DFT results

At the r2SCAN+rVV10 level, the reaction AlCH3(g) → AlCH3* (adsorption of a growth species) on H-covered AlN(000-1) (H on three top atoms in four, 1.00 nm² cell) (remark: includes a rearrangement of the surface) shows a shortest bond from the adsorbed Al to the surface's N of 1.98 Å.